Crystal & Functional & Remark & Result \\
\hline
Li2O(111) covered by Si(100) & r2SCAN+rVV10 with HSE06 band edges & - & Ev(Si) - Ev(Li2O) 3.41 eV; Ec(Si) - Ec(Li2O) -2.14 eV \\
Fd-3m Gd2Sn2O7(110) on Fddd Sc2S3(001) & r2SCAN+rVV10 with HSE06 band edges & 4f levels left out & Ev(Gd2Sn2O7) - Ev(Sc2S3) -2.00 eV; Ec(Gd2Sn2O7) - Ec(Sc2S3) 0.621 eV \\
CuScO2(11-20) contacted by Ag(100), lattice match 2 & r2SCAN+rVV10 with HSE06 band edges & this method failed a lab check: a barrier's change between two metals on one substrate & φBn 2.17 eV; φBp 1.48 eV \\
Co(0001) bonded to La2O3(0001) (A-type sesquioxide type) & r2SCAN+rVV10 & - & interfacial separation 1.80 angstrom \\
Fm-3m VH2(110) on P63/mmc AgAlO2(10-10) & r2SCAN+rVV10 & this method failed a lab check: work of separation & interface separation energy 1.99 J m⁻² \\
Cu alloyed with Pb (T = 550 K) & r²SCAN & - & free energy of solute segregation to grain boundaries -0.889 eV; lowest site segregation energy ΔE_seg -1.33 eV; excess volume per solute atom 14.3 Å³ \\
I41/amd TiO2(112) on Fd-3m MgIn2S4(100) & r2SCAN+rVV10 with HSE06 band edges & - & Ev(TiO2) - Ev(MgIn2S4) -1.28 eV; Ec(TiO2) - Ec(MgIn2S4) -0.414 eV \\
Zn2V2O7(021) covered by La2SiO5(010) & r2SCAN+rVV10 with HSE06 band edges & - & Ev(La2SiO5) - Ev(Zn2V2O7) 0.600 eV; Ec(La2SiO5) - Ec(Zn2V2O7) 3.39 eV \\
a-SiO2/Pt3Cu interface & r²SCAN & a learned potential made the glass & EWF 4.76 eV; metal work function after separation from the dielectric 5.12 eV; work of separation with slabs frozen at the interface geometry 0.476 J m⁻² \\
SrHfO3/KTa0.5Nb0.5O3 interface, strained to SrHfO3 (001) & a dielectric-dependent hybrid with spin–orbit coupling & this method failed a lab check: barrier for electrons & Ec(KTa0.5Nb0.5O3) - Ec(SrHfO3) -2.73 eV \\
SnSb2Te4(0001) on a Pd3P2S8(0001) substrate & r2SCAN+rVV10 & - & interface separation energy 0.0905 J m⁻²; minimum distance across the interface d_min 3.43 angstrom; interface dipole potential 0.0125 eV \\
InAs0.875P0.125/InAs0.125P0.875 on InAs0.375P0.625(001) & HSE06 with spin–orbit coupling & - & Ec(InAs0.125P0.875) - Ec(InAs0.875P0.125) 0.346 eV; Ev(InAs0.875P0.125) - Ev(InAs0.125P0.875) 0.362 eV; calculated Eg(InAs0.875P0.125) 0.438 eV; calculated Eg(InAs0.125P0.875) 1.15 eV \\
ZnSe0.625Te0.375/AlAs0.125P0.25Sb0.625 interface, strained to InP (110) & HSE06 with spin–orbit coupling & this method failed a lab check: barrier for electrons & Ec(AlAs0.125P0.25Sb0.625) - Ec(ZnSe0.625Te0.375) 0.217 eV \\
Al6Ge5(10-11) covered by K2Te(111) & r2SCAN+rVV10 with HSE06 band edges & - & Ev(K2Te) - Ev(Al6Ge5) -1.78 eV; Ec(K2Te) - Ec(Al6Ge5) 0.195 eV \\
cubic GeTe(100) on a BaCu2Se2(100) substrate, lattice match 2 & r2SCAN+rVV10 & - & interface separation energy 0.710 J m⁻²; minimum distance across the interface d_min 2.54 angstrom; interface dipole potential -0.382 eV \\
TiN(100) on an ErNiSb(110) substrate & r2SCAN+rVV10 & this method failed a lab check: work of separation & interface separation energy 1.50 J m⁻² \\